Simulation summary

Q: What does DFT (r2SCAN) give for MgNi₉Ta₂ in P4/mmm?
A: The Ta 5d projected DOS at the Fermi level (states/eV per Ta atom) is 0.13 and the Ni 3d projected DOS at the Fermi level (states/eV per Ni atom) is 0.069.

Task: estimate the DFT (r2SCAN) result for Zr5Sn2Si2 in Cmce.
Answer: lightness (L*) 74, color coordinate a* -1, colour coordinate b* 2 and CIELAB chroma C* 2

Q: What does r²SCAN+rVV10 give for In2Sn5Bi2 in C2/m?
A: The wavelength of the dip in reflectivity is 710 nm and the reflectance at the local minimum of the reflection spectrum is 78 %.

Task: estimate the DFT (r2SCAN) result for Ga₃Ni₁₂Ti in P4/mmm.
Answer: V/N 11 Å³/atom

Task: estimate the r²SCAN+rVV10 result for HS₂Sb in Pnma.
Answer: computed min. direct gap 2.26 eV and computed electronic band gap Eg with SOC included 1.93 eV

Task: estimate the DFT (r2SCAN) result for Al₃LaRh₂ in P6/mmm.
Answer: imaginary part of the interband dielectric function at 0.5 eV 100, imaginary part of the interband dielectric function at 0.75 eV 54, imaginary part of the interband dielectric function at 1 eV 30, imaginary part of the interband dielectric function at 1.25 eV 17, imaginary part of the interband dielectric function at 1.5 eV 12 and imaginary part of the interband dielectric function at 2 eV 10

Task: estimate the DFT (r2SCAN) result for Ti5GaSb2 in I4/mcm.
Answer: nearest-neighbour spacing d(Ga–Ga) 2.59 Å, nearest-neighbour spacing d(Ti–Ti) 2.59 Å, dNN(Ti–Ga) 2.72 Å and dNN(Ti–Sb) 2.74 Å

Task: estimate the DFT (r2SCAN) result for Zr6FeNi in Amm2.
Answer: net magnetization 0.0 μB per atom

Task: estimate the r²SCAN+rVV10 result for C₁₂H₁₄ClN₃ in P-1.
Answer: electron occupation of the 2p subshell per carbon atom 2.8, normalized first moment of the occupied C 2p projected density of states about the VBM -5.91 eV, electron occupation of the 1s subshell per hydrogen atom 0.7, normalized first moment of the occupied H 1s projected density of states about the VBM -6.35 eV, electron occupation of the 2p subshell per nitrogen atom 3.2 and normalized first moment of the occupied N 2p projected density of states about the VBM -4.85 eV

Task: estimate the DFT (r2SCAN) result for ScTi2S4 in C2/m.
Answer: E_f -1.8 eV/atom

Task: estimate the DFT (r2SCAN) result for AuCa₂Ni₂ in Immm.
Answer: ρλ along the worst axis 23.3 ×10⁻¹⁶ Ω m²

Q: What does r²SCAN+U shifted to the HSE06 gap give for Ag₂FeGaO₄ in P-3m1?
A: The no(589 nm) is 2.56 and the refractive index n in the crystallographic c direction at λ = 589 nm is 2.42.

Q: What does hybrid DFT (HSE06) give for ThZrN2Te in P21/m?
A: The computed bandgap is 1.8 eV.

Task: estimate the DFT (r2SCAN) result for BaN₇Zr₅ in Cmcm.
Answer: spectral reflectance R(λ) at 450 nm 30 %, spectral reflectance R(λ) at 550 nm 23 %, spectral reflectance R(λ) at 633 nm 19 % and spectral reflectance R(λ) at 650 nm 19 %

Q: What does r²SCAN+rVV10 give for C₁₂H₃₃F₁₂N₆NaO₁₂Si₂ in P-1?
A: The me*[100] is 2.9 m₀.

Q: What does DFT (r2SCAN) give for GdK₂O₈RbV₂ in P-3m1?
A: The single-crystal elastic constant C11 is 109 GPa, the single-crystal elastic constant C12 is 32.4 GPa, the single-crystal elastic constant C13 is 23.9 GPa, the single-crystal elastic constant C33 is 73.0 GPa, the single-crystal elastic constant C44 is 20.6 GPa and the single-crystal elastic constant C14 is -7.5 GPa.

Q: What does DFT (r2SCAN) give for O₈PbPuV₂ in C2/m?
A: The net magnetization is 0.3 μB per atom.

Q: What does DFT (r2SCAN) give for Al₅Co₂₄ in I-43m?
A: The net magnetization is 1.4 μB per atom.

Task: estimate the hybrid DFT (HSE06) result for MgAl2O4 in R3m.
Answer: computed min. direct gap 6.37 eV and computed electronic band gap Eg with SOC included 6.36 eV

Task: estimate the DFT (r2SCAN) result for CuPdSrZn in R3m.
Answer: optical absorption per unit volume of a small spherical particle in water between 400 and 700 nm 30 μm²/μm³ and optical absorption per unit volume of a small spherical particle in water between 700 and 1350 nm 6.2 μm²/μm³

Q: What does r²SCAN+U give for K2PbPuCl8 in P2/m?
A: The V/N is 34 Å³/atom.

Task: estimate the DFT (r2SCAN) result for As₂GeSc₆Te₃ in C2/m.
Answer: optical absorption per unit volume of a small spherical particle in water between 400 and 700 nm 13 μm²/μm³ and optical absorption per unit volume of a small spherical particle in water between 700 and 1350 nm 6.1 μm²/μm³

Task: estimate the r²SCAN + spin-orbit coupling result for Rb₂HAsO₄·6H₂O in Cc.
Answer: r2SCAN-calculated gap including spin-orbit effects 4.98 eV

Task: estimate the DFT (r2SCAN) result for AlO₆PdSr₂ in I4/m.
Answer: V/N 11 Å³/atom

Q: What does DFT (r2SCAN) give for Al₁₀Mn in Fd-3m?
A: The volume dependence of the magnetic moment, ∂ln m/∂ln V is 2.61 and the K is 81.8 GPa.

Task: estimate the r²SCAN+rVV10 result for Ba₂MgSe₃ in Pnma.
Answer: electron effective mass mn* (density of states) 0.48 m₀, Nc at room temperature 8.3e+18 cm⁻³, energy offset of the second conduction band from the first 0.19 eV, hole effective mass mh* 1.2 m₀, hole DOS effective mass 1.4 m₀ and effective DOS Nv (T = 300 K) 4.2e+19 cm⁻³

Task: estimate the DFT (r2SCAN) result for Hf₃MgPd₄ in P4/mmm.
Answer: imaginary part of the interband dielectric function at 3 eV 7.2 and imaginary part of the interband dielectric function at 5 eV 10

Q: What does r²SCAN+rVV10 give for BaCl₆NaPu in P-31c?
A: The magnitude of the spin contribution to the plutonium magnetic moment in the presence of SOC is 4.55 μ_B and the total spin magnetization with SOC is 4.86 μB per formula unit.

Q: What does DFT (r2SCAN) give for NiRh₄Sn₃Sr₂ in P-4m2?
A: The mean Bader basin volume V_Bader of Sr is 18.4 Å³, the mean Bader basin volume V_Bader of Ni is 16.1 Å³, the mean Bader basin volume V_Bader of Rh is 23.0 Å³ and the mean Bader basin volume V_Bader of Sn is 21.7 Å³.

Task: estimate the r²SCAN+rVV10 result for As₂La₆PS₃ in C2/m.
Answer: spectral reflectance R(λ) at 450 nm 28 %, spectral reflectance R(λ) at 550 nm 24 %, spectral reflectance R(λ) at 633 nm 15 % and spectral reflectance R(λ) at 650 nm 13 %

Q: What does r²SCAN+rVV10 give for Ba₂HfSe₆Ti in R-3m?
A: The ρλ along the worst axis is 613 ×10⁻¹⁶ Ω m².

Q: What does DFT (r2SCAN) give for CaIn in Pm-3m?
A: The bare conduction-electron plasma energy Ep is 6.38 eV, the ħω of the lowest plasmon is 10.64 eV, the plasmonic figure of merit −ε′/ε″ at 633 nm is 1.0, the total solar absorptance of an opaque surface is 33 %, the daylight transmittance of a 10 nm film is 39 % and the average interband ε₂ between 800 and 2500 nm is 12.